Computed values

Task: estimate the v2-sregTM result for V4W5 in I4/mmm, No. 139.
Answer: DOS within ~0.2 eV of E_F 0.767 states/eV per atom

Q: What does vdW-DF-C09 give for the (1 0 0) surface plane of Ni3In in I4/mmm, No. 139 (film thickness 3.8 Å)?
A: The DOS within ~0.2 eV of E_F is 1.470 states/eV per atom, the spin polarisation in the vicinity of the Fermi level is -42.06 % and the largest local magnetic moment (spin contribution) is 0.474 μ_B.

Q: What does PBEsol+SOC give for ZrV2B2 in I4/mmm, No. 139?
A: The DOS within ~0.2 eV of E_F is 0.506 states/eV per atom.

Task: estimate the HSE06 result for the (11-20) surface of Rh3NiAl6 in P3m1 (4.1 Å film).
Answer: DOS within ~0.2 eV of E_F 0.559 states/eV per atom